Compound & Space group & System & Theory & Remark & Isotropic component of the aluminum-27 hyperfine interaction [MHz] & b(²⁷Al) = (A$_∥$ − A$_{iso}$)/2 [MHz] \\
\hline
α-Al2O3 & R-3c & Ca on Al's site next to Zn on Al's site, charge -1, spin 1/2, about C1 symmetry, nucleus: Al with 6 O at 1.85 to 1.96 Å, 1.91 Å from the atom with the most spin & HSE06 & the isotropic part lacks core polarization & -10.3 & 2.02 \\
wurtzite AlN & P63mc & Li on Al's site next to Li on Al's site, charge -1, spin 1/2, about C1 symmetry, nucleus: Al with 4 N at 1.85 to 1.95 Å, 1.95 Å from the atom with the most spin & PBEsol on HSE06 geometries & the ground state is unsure; the isotropic part lacks core polarization & -7.30 & 1.74 \\